First-principles data

amorphous SiO2 with 4.1 OH per nm², reaction OH* + BuSH → SBu* + H2O (BuSH = butanethiol), 1.45 nm² cell, gas at 10 Pa; transition-state theory on optB88-vdW//r2SCAN+rVV10 (remark: r2SCAN+rVV10 missed its lab check on sticking probabilities; one patch of a glass that a learned potential made; the slab has a lower form); Arrhenius E_a of the reaction from the adsorbed state at 250 °C: 1.54 eV; log10(k/s⁻¹) from the adsorbed state at 250 °C: -2.9; base-10 logarithm of the reverse rate coefficient in s⁻¹ at 250 °C: 9.3; log10 γ (γ = reaction probability per collision) at 250 °C: -10.5
amorphous Si3N4 surface with 4.3 NH2 nm⁻² and 4.3 NH nm⁻², reaction N-H* + Ru(EtCp)2 → N-Ru(EtCp)* + EtCpH (Ru(EtCp)2 = bis(ethylcyclopentadienyl)ruthenium), 10 Pa gas pressure, 1.16 nm² cell; transition-state theory on ωB97M-V//r2SCAN+rVV10 (remark: r2SCAN+rVV10 missed its lab check on sticking probabilities; a higher saddle may lie on the way; a lower path may exist; crowded by its periodic images; its edge-sharing tetrahedra may be unusually reactive; one patch of a glass that a learned potential made; the slab has a lower form); Arrhenius E_a of the reaction from the adsorbed state at 250 °C: 2.89 eV; log10(k/s⁻¹) from the adsorbed state at 250 °C: -15.6